Computed values

1. monoclinic zirconia (P2₁/c), substitutional C on the O site (C_O), Wyckoff position 4e, coordinated by 3 Zr and 1 O at an average distance of 2.21 Å: DD-RSH-CAM (remark: this charge state isn't settled) r_min(C–O), charge state q = +6 1.25 Å, distance of the C atom from the lattice site, charge +6 2.12 Å, r_min(C–O), charge state q = +3 1.35 Å, distance of the C atom from the lattice site, charge +3 0.99 Å, r_min(C–O), charge state q = +1 1.40 Å, distance of the C atom from the lattice site, charge +1 1.02 Å
2. HfZrO4 (P21), interstitial C, an ordered alloy: r2SCAN meta-GGA r_min(C–O), charge state q = +4 1.28 Å, r_min(C–O), charge state q = +2 1.29 Å, r_min(C–O), charge state q = -1 1.38 Å, r_min(C–O), charge state q = -2 1.47 Å
3. B-Nb2O5 (C2/c), C on Nb's site: DD-RSH-CAM r_min(C–O), charge state q = +3 1.26 Å, distance of the C atom from the lattice site, charge +3 1.64 Å, r_min(C–O), charge state q = -1 1.22 Å, distance of the C atom from the lattice site, charge -1 1.20 Å
4. YAG (Y3Al5O12) (Ia-3d), C on Y's site: DD-RSH-CAM r_min(C–O), charge state q = +1 1.26 Å, distance of the C atom from the lattice site, charge +1 1.62 Å, r_min(C–O), charge state q = 0 1.35 Å, distance of the C atom from the lattice site, charge 0 1.36 Å, r_min(C–O), charge state q = -1 1.35 Å, distance of the C atom from the lattice site, charge -1 0.90 Å
5. tetragonal BaTiO3 (P4mm), C on Ba's site: r2SCAN meta-GGA (remark: the perfect host is probably unstable at 0 K) r_min(C–O), charge state q = +2 1.29 Å, distance of the C atom from the lattice site, charge +2 1.69 Å, r_min(C–O), charge state q = 0 1.37 Å, distance of the C atom from the lattice site, charge 0 1.30 Å
6. baddeleyite-type hafnium oxide, substitutional C on the Hf site (C_Hf): r2SCAN meta-GGA (remark: this charge state isn't settled) r_min(C–O), charge state q = -4 1.45 Å, distance of the C atom from the lattice site, charge -4 2.27 Å
7. periclase (magnesium oxide), substitutional C on the Mg site (C_Mg): HSE06 hybrid DFT r_min(C–O), charge state q = +2 1.29 Å, distance of the C atom from the lattice site, charge +2 0.97 Å, r_min(C–O), charge state q = +1 1.40 Å, distance of the C atom from the lattice site, charge +1 0.73 Å, r_min(C–O), charge state q = 0 1.22 Å, distance of the C atom from the lattice site, charge 0 0.48 Å
8. ferroelectric lithium niobate, interstitial C (Cᵢ): HSE06 hybrid DFT (remark: this charge state isn't settled) r_min(C–O), charge state q = +4 1.27 Å, r_min(C–O), charge state q = +3 1.28 Å, r_min(C–O), charge state q = +2 1.41 Å, r_min(C–O), charge state q = 0 1.42 Å